Computed values

According to LAK on r2SCAN geometries, a Ga atom (neighbours O at 1.84, 1.90, 1.91 and 2.00 Å; nearest metal Ga at 2.88 Å; 2.26 Å from the defect) at an O vacancy (charge +2; the missing O was bonded to 3 Ga; nearest metals Ga at 2.3 Å, Ga at 2.4 Å, Ga at 2.7 Å, Ga at 3.0 Å and Ga at 3.3 Å) in Ga2O3 in the amorphous phase (remark: such values missed their lab check; a learned potential made the glass) has a ⁷¹Ga quadrupolar coupling constant C_Q of 52.0 MHz and an EFG tensor asymmetry of 0.38.

At the HSE06 on r2SCAN geometries level, a Ga atom (bonded to 5 O at 1.89 to 1.98 Å) in a-InGaZnO4 model prepared by cooling at 3 K/ps (undefected host, quenched structure no. 7) (remark: such values missed their lab check; a learned potential made the glass) shows a ⁷¹Ga quadrupolar coupling constant C_Q of -15.3 MHz.